DFT results

crystal & space group & case & theory & remark & result \\
\hline
SnCN2H5I2Br & Pm & - & PBEsol+D3 & - & orientationally averaged effective hole mass (harmonic average) 0.161 m_e \\
BP & P6$_{3}$/mmc & 2D slab, 2 layers thick & DFT (LDA) & - & orientationally averaged effective hole mass (harmonic average) 0.124 m_e \\
CdTeMoO6 & #113 & sheet, 1L nanosheet & r²SCAN+D3(BJ)-ATM & - & orientationally averaged effective hole mass (harmonic average) 3.571 m_e \\
CrGeTe$_{3}$ & R$\bar{3}$ & 2D slab, 2 layers thick & DFT (r2SCAN) & - & orientationally averaged effective hole mass (harmonic average) 0.256 m_e; largest local spin magnetic moment μ$_{spin}$ 3.272 Bohr magnetons \\
BaHf$_{2}$O$_{6}$Sr & I$\bar{4}$2m & - & DFT (PBE) & doubtful & orientationally averaged effective hole mass (harmonic average) 2.027 m_e \\
I$_{6}$MnTi & R3 & - & rev-vdW-DF2 & doubtful: the gap is so narrow that the bands may be inverted & orientationally averaged effective hole mass (harmonic average) 0.999 m_e \\
SSeZr & P3m1 & 2D slab, 1-layer slab & r²SCAN+D3(BJ) & - & orientationally averaged effective hole mass (harmonic average) 0.232 m_e \\
ScInN2 & C2/m & - & WC & doubtful & orientationally averaged effective hole mass (harmonic average) 0.580 m_e \\